First-principles data

With HSE06 hybrid DFT, we obtain for P on Si's site next to interstitial H in 4H-SiC in P63mc (on the quasi-cubic site of Si, net spin 0 μB at charge +2 and 1 μB at charge +1, in a metastable form at charge +1) (remark: one charge is never the lowest (negative U); it has rearranged away from the named sites; the pair isn't bound at some charges; one vibration describes it poorly; from an extrapolated curve; such barriers missed their lab check, and real ones can be far lower) a height of the crossing point above the initial-state minimum in the configuration coordinate diagram, electron capture at q = +2 of 0.00 eV, a Marcus activation energy for electron capture by the defect in charge state +2 of 0.00 eV and a Marcus barrier for hole capture in charge state +1 of 0.60 eV.